Simulation summary

Formula & Space group & Case & Theory & Remark & Result \\
\hline
metallic rhodium & Fm-3m, No. 225 & unsupported (111) film with a thickness of 3.95 nm, made, 18 atomic layers, 300 K, current along [10-1], by projection on atomic spheres & r²SCAN & magnetic here, unlike the bulk, perhaps spuriously; functionals differ widely on its moments & ballistic conductance projected onto layer 7 from the top, normalized to the total 5.4 %; ballistic conductance projected onto layer 8 from the top, normalized to the total 5.4 %; ballistic conductance projected onto layer 9 from the top, normalized to the total 5.5 % \\
AlOs & Pm-3m, No. 221 & freestanding [110]-oriented nanowire, 1.21 nm in diameter,, 36 atoms per repeat, as Al18Os18, 300 K, current along the wire, by projection on atomic spheres & r²SCAN & magnetic here, unlike the bulk, perhaps spuriously; functionals differ widely on its moments & fraction of the ballistic conductance carried by undercoordinated atoms 69.0 % \\